Within r2SCAN, orthorhombic SrLuCuS3 (Cmcm) is found to have an average electron effective mass of 0.59 m₀.

monoclinic KCaCuH4 (P2_1/m) was studied in r2SCAN, where its average electron effective mass equals 0.73 m₀.